First-principles data

Crystal; Space group; Case; Functional; Remark; Result
the aqueous half-reaction [VOF2(OH)(H2O)]⁻ + H2O + H⁺ + e⁻ ⇌ [VF2(OH)2(H2O)2]⁻; -; -; ωB97M-V/SMD//B3LYP-D4 with no outer waters; "this method missed its lab check; the method's mean absolute error on like measurements is 0.49 V"; standard reduction potential vs. SHE 0.15 V
t-Hf0.5Zr0.5O2 (P42/nmc) with 3.12% C on the anion sites and 3.12% compensating O vacancies (per O site); -; 0 GPa, Hf16Zr16C2O60 quasirandom supercell, single configuration; r2SCAN+rVV10; this method missed its lab check; energy above the polar orthorhombic phase (Pca2_1) 3.6 meV per formula unit
AuAl2; Fm-3m; bismuth substituting for aluminum, rich limits from the elemental reference phases or the onset of spontaneous vacancy formation, neglecting secondary compound phases; RPBE on r2SCAN geometries; not checked against measurements; "dissolution energy of Bi from bulk Bi (Au-rich) 1.30 eV; dissolution energy of Bi from bulk Bi (Al-rich) 1.93 eV"
(111)A-oriented InP with a clean 2×2 surface; -; "reaction Ga(C2H5)3(g) → Ga(C2H5)2* + C2H5* (dissociative adsorption; Ga(C2H5)2 goes to the P atom and C2H5 to the In atom) at two bonded surface atoms (bare In and bare P), 1.80 nm² supercell"; r2SCAN+rVV10; this method missed its lab check on barriers; "activation barrier from the adsorbed state 0.11 eV; transition state energy with respect to the isolated reactants -0.90 eV; reverse activation barrier E_a(rev) 0.73 eV; overall energy barrier (largest rise from any state to a later one) 0.11 eV"
GaAl3P4; P-43m; Pt on Ga's site, an ordered alloy; DD-RSH-CAM; -; lowest charge state that is stable -2 e
Sc impurity at the bcc Mo Σ7 (321)[-111] symmetric tilt GB; -; areal solute density 1/0.93 nm⁻²; RPBE; only its sign in r2SCAN was checked against measurements; solute-induced change in the work of separation per solute atom in the Rice-Wang model, solute staying where cleavage leaves it (negative = embrittling) -0.22 eV
fluorinated monoclinic HfO2(001) surface with 7.6 bridging F atoms per nm²; -; "Si atom (bonded to N and 3 C; one of 2 alike) of intact adsorbed SiMe3(NHSiMe3), at a coverage of 0.95/nm²"; HSE06 ΔSCF on r2SCAN+rVV10 geometries; "its lab check passed, but had no case like this; one of several forms of this termination; the surface is metastable, as it has a lower form"; Si 2p3/2 binding energy (referenced to the vacuum level of the adsorbate-free surface, calibrated to one measured line) 106.02 eV
pre-reactive complex in the gas-phase reaction of ReF6 with HN(CH3)2 forming Re(N(CH3)2)F5 and HF; -; total electron spin 1/2; ωB97M-V//ωB97X-D3(BJ); "not checked against measurements; strong spin-orbit coupling is left out"; H(298 K) − ΣH(free reactants, 298 K) -84.0 kJ mol⁻¹
the aqueous cleavage of the Si-Si bond of Si(NH2)3-SiH3 (a cluster model of silicon-rich nitride) by HF2⁻; -; 3 further explicit waters, etchant at 1 mol/L, an alternative to the lowest path found, associative path; ωB97M-V/SMD//B3LYP-D4; this method missed its lab check; Gibbs free energy barrier at 25 °C (largest rise from the reactants or any preceding minimum) 80.0 kJ mol⁻¹
zinc-blende ZnS; F-43m; Ag on the Zn site (Ag_Zn), overall spin moment 1 μB when the defect charge is 0, 0 μB when it is -1; DD-r2SCAN; such values missed their lab check; "reorganisation energy λ for q = 0, starting at the q = -1 equilibrium geometry 0.23 eV; electron–phonon coupling strength (Huang–Rhys factor) in charge state 0, from the geometry of charge state -1 10; accepting-mode phonon energy ħΩ for charge state 0, along the 0/-1 configuration coordinate 18 meV; reorganisation energy λ for q = -1, starting at the q = 0 equilibrium geometry 0.27 eV; electron–phonon coupling strength (Huang–Rhys factor) in charge state -1, from the geometry of charge state 0 11; accepting-mode phonon energy ħΩ for charge state -1, along the 0/-1 configuration coordinate 21 meV"
p-OSG (SiCOH) with 2 CH3 per 3 Si (cell composition Si27C18O45H54); -; reaction Si-CH3 + H2S → Si-SH + CH4 of one molecule with one Si-CH3 bond, attack at the Si of one SiO3C1 unit, 1.84 Å bond picked for low final-state energy, leaving C attached to 3 H and 1 Si at 109°, 111° and 113° to this bond; r2SCAN+rVV10; "not checked against measurements; the glass is a bond-switching model"; energy of the pre-reaction complex relative to the gas-phase molecule and the bare glass -0.36 eV
bare silicon (100) with p(2×2) dimer buckling; -; one impact of a neutral 25 eV Xe atom, normal incidence, aimed 0.1 Å from the topmost Si atom, impact parameters 0.10 Å to top-layer Si and 1.82 Å to Si lying 1.4 Å below the top, slab temperature 0 K; PBEsol on r2SCAN geometries; "not checked against measurements; the slab is thin for this impact; not converged with the k-mesh; one trajectory, not a mean"; net energy change of the relaxed slab plus any departed species at rest, relative to the pristine slab and the free projectile 4.31 eV